First-principles data

compound & space group & system & functional & Be magnetic moment in the lowest-energy configuration [μ_B] & relaxation volume in the lowest-energy state [Å^3] & closest Be-Zr contact in the lowest-energy structure [Å] \\
\hline
Zr (zirconium) & P6$_3$/mmc, no. 194 & vacancy-mediated Be diffusion, on the Zr sublattice, in a pair with one Zr vacancy & r2SCAN & 0.01 & -24.1 & 2.96 \\